First-principles data

| crystal | theory | remark | result |
|---|---|---|---|
| neighbouring Nb_W + C_S defect pair in a free-standing 2H-WS2 monolayer | r2SCAN+rVV10 | a lower bound, as the guest's own compounds aren't counted; not checked against measurements | formation energy when neutral (W-rich, with Nb from bcc Nb and C from graphite) 1.94 eV; formation energy when neutral (S-rich, with Nb from bcc Nb and C from graphite) 0.66 eV |
| silicon atom replacing selenium in a free-standing 1T-ZrSe2 monolayer | rev-vdW-DF2 | depends on the cell's size; a carrier spreads over the cell; a lower bound, as the guest's own compounds aren't counted; not checked against measurements | formation energy when neutral (Zr-rich, with Si from diamond-structure Si) 1.61 eV; formation energy when neutral (Se-rich, with Si from diamond-structure Si) 3.56 eV |
| Ga_B next to an adsorbed H atom in freestanding single-layer h-BN | r2SCAN+rVV10 | depends on the cell's size; a lower bound, as the guest's own compounds aren't counted; not checked against measurements | formation energy when neutral (B-rich, with Ga from solid Ga and H from H2 gas) 4.61 eV; formation energy when neutral (N-rich, with Ga from solid Ga and H from H2 gas) 1.93 eV |
| 2O_Te (adjacent sites, opposite Te planes) in freestanding 1L 2H-MoTe2 | r2SCAN+rVV10 | not checked against measurements | formation energy when neutral (from O2 gas and solid Te) -4.09 eV |
| Ca_Mo defect in a free-standing 2H-MoS2 monolayer | r2SCAN+rVV10 | a lower bound, as the guest's own compounds aren't counted; not checked against measurements | formation energy when neutral (Mo-rich, with Ca from fcc Ca) 2.97 eV; formation energy when neutral (S-rich, with Ca from fcc Ca) 0.19 eV |
| Si_Se in a penta-PdSe2 single layer without substrate | rev-vdW-DF2 | not checked against measurements | formation energy when neutral (from diamond-structure Si and solid Se) 0.52 eV |
| Al_ads on free-standing monolayer puckered SnSe | HSE06 hybrid DFT | not checked against measurements | formation energy when neutral (from fcc Al) 1.82 eV |
| substrate-free 1L-WSi2N4 with one adsorbed Si atom | r2SCAN+rVV10 | not checked against measurements | formation energy when neutral (from diamond-structure Si) 4.01 eV |
| Ta on Hf's site beside a vacancy of S in free-standing monolayer 1T-HfS2 | rev-vdW-DF2 | depends on the cell's size; a carrier spreads over the cell; a lower bound, as the guest's own compounds aren't counted; not checked against measurements | formation energy when neutral (Hf-rich, with Ta from bcc Ta) 2.95 eV; formation energy when neutral (S-rich, with Ta from bcc Ta) 0.59 eV |
| Al_Sn in free-standing monolayer SnO | HSE06 hybrid DFT | a lower bound, as the guest's own compounds aren't counted; not checked against measurements | formation energy when neutral (Sn-rich, with Al from fcc Al) -1.49 eV; formation energy when neutral (O-rich, with Al from fcc Al) -3.85 eV |
| C on Se's site beside a vacancy of Se across the layer in free-standing monolayer 2H-MoSe2 | rev-vdW-DF2 | a lower bound, as the guest's own compounds aren't counted; not checked against measurements | formation energy when neutral (Mo-rich, with C from graphite) 2.75 eV; formation energy when neutral (Se-rich, with C from graphite) 4.59 eV |
| Te substituting for Se beside an empty Se site in the other Se sublayer of an unsupported 2H-WSe2 monolayer | rev-vdW-DF2 | not checked against measurements | formation energy when neutral (from solid Te and solid Se) 3.57 eV |
| niobium atom replacing tin in a free-standing 1T-SnS2 monolayer | HSE06 hybrid DFT | not checked against measurements | formation energy when neutral (from bcc Nb and α-Sn) -1.33 eV |